{"compound": "HNpO6Sr2", "space_group": "P1", "method": "r2SCAN", "enthalpy of formation [eV atom⁻¹]": -2.7}
{"compound": "B7ReTb3", "space_group": "Cmcm", "method": "r2SCAN", "ε1 at 633 nm": 8.5, "imaginary part of the relative permittivity at 633 nm": 13}
{"compound": "K3NaO6Th2", "space_group": "C2/c", "method": "HSE06", "computed band gap Eg [eV]": 5.3}
{"compound": "Ag2MnPd5", "space_group": "I4/mmm", "method": "r2SCAN", "unscreened intraband plasma energy [eV]": 5.51, "minimum principal-axis bare plasma energy ħω_p,min [eV]": 5.14, "Q_LSP (−ε′/ε″) at 633 nm": 0.43, "solar absorptance at zero transmittance [%]": 35, "T_vis of a 10 nm film [%]": 24, "hyperbolic spectral bandwidth Δ(ħω) [eV]": 0.00}
{"compound": "AmO6OsSr2", "space_group": "P21/c", "method": "r2SCAN", "V/N [A^3/atom]": 14}
{"compound": "Li4AlRuO6", "space_group": "C2", "method": "r2SCAN", "energy offset ΔE to the next same-spin valence band [eV]": 0.11}
{"compound": "AgBa2In3Pt4", "space_group": "P-4m2", "method": "r2SCAN", "CIELAB lightness L*": 77, "redness (a*)": 3, "b*": 7, "CIELAB chroma C*": 7}
{"compound": "YBCO-247 (Ba4Y2Cu7O15)", "method": "r2SCAN", "enthalpy of formation [eV atom⁻¹]": -2.0}